Computed values

| formula | space group | functional | result |
|---|---|---|---|
| CrMoO$_{4}$ | Cmmm, orthorhombic | r2SCAN+U | Cr 3d PDOS per atom integrated over occupied states 4.0; band center ε_3d − E$_{VBM}$ of occupied Cr states -2.85 eV; Mo 4d PDOS per atom integrated over occupied states 3.5; band center ε_4d − E$_{VBM}$ of occupied Mo states -4.76 eV; O 2p PDOS per atom integrated over occupied states 4.9; band center ε_2p − E$_{VBM}$ of occupied O states -4.12 eV |
| CsVPS5 | P-1 | r2SCAN+rVV10 | local magnetic moment on V 1.05 Bohr magnetons |
| MnNiCu$_{2}$ | I4/mmm, tetragonal | r²SCAN | reflectance (λ = 450 nm) 56 %; reflectance (λ = 550 nm) 56 %; reflectance (λ = 633 nm) 55 %; reflectance (λ = 650 nm) 54 % |
| CsCo$_{2}$S$_{2}$ | I4/mmm, tetragonal | r²SCAN | largest spin magnetic moment in an atom-centered sphere 2.22 Bohr magnetons |
| Y6Au2TeSe3 | C2/m | r2SCAN+rVV10 | density of electronic states at ε$_{F}$ 0.40 per eV per atom |
| C$_{14}$H$_{30}$O$_{22}$S$_{2}$Zn | P$\bar{1}$, triclinic | r2SCAN+rVV10 | O 2p PDOS per atom integrated over occupied states 4.9; band center ε_2p − E$_{VBM}$ of occupied O states -4.18 eV; S 3p PDOS per atom integrated over occupied states 1.5; band center ε_3p − E$_{VBM}$ of occupied S states -7.18 eV |
| LuCuOS | P4/nmm, tetragonal | r2SCAN + spin-orbit coupling | valence-band spin-splitting energy 0.00 meV; spin-splitting coefficient α$_{VB}$ 0.00 eV Å; spin-splitting energy ΔE (CB) 0.00 meV; conduction-band spin-splitting constant α 0.00 eV Å |
| Sr$_{2}$ScHfAs$_{4}$ | P2/m, monoclinic | r2SCAN+rVV10 | product of resistivity and electron mean free path along the least favourable axis 54.0 ×10⁻¹⁶ Ω m² |
| NbON | Fdd2, orthorhombic | r²SCAN | Nb 4d PDOS per atom integrated over occupied states 2.6; band center ε_4d − E$_{VBM}$ of occupied Nb states -3.98 eV; O 2p PDOS per atom integrated over occupied states 4.8; band center ε_2p − E$_{VBM}$ of occupied O states -3.20 eV; N 2p PDOS per atom integrated over occupied states 4.0; band center ε_2p − E$_{VBM}$ of occupied N states -2.69 eV |
| VFe$_{2}$Ni | R$\bar{3}$m, rhombohedral | r²SCAN | product of resistivity and electron mean free path along the least favourable axis 17.0 ×10⁻¹⁶ Ω m²; current spin polarization 8 % |
| LiWBr$_{6}$ | C2/m, monoclinic | r2SCAN+U+rVV10 | E$_{form}$ -0.77 eV per atom |
| (SOF$_{3}$)(AsF$_{6}$) | Pnma, orthorhombic | r2SCAN+rVV10 | electron DOS effective mass 0.99 m_e; effective density of states in the conduction band at 300 K 2.5e+19 cm^-3; E$_{CB2}$ − E$_{CB1}$ 0.46 eV; effective mass of holes 24 m_e; hole DOS effective mass 25 m_e; effective density of states for holes at T = 300 K 3.2e+21 cm^-3 |